Simulation summary

| Compound | Symmetry | Method | V_zz at the Fr nucleus [×10²¹ V/m²] | EFG asymmetry parameter η at the Fr site | V_zz at the Sn nucleus [×10²¹ V/m²] | EFG asymmetry parameter η at the Sn site | V_zz at the Sb nucleus [×10²¹ V/m²] | EFG asymmetry parameter η at the Sb site |
|---|---|---|---|---|---|---|---|---|
| FrSnSb | P6_3mc, no. 186 | r²SCAN+rVV10 | -22.6 | 0.00 | -12.6 | 0.00 | -14.4 | 0.00 |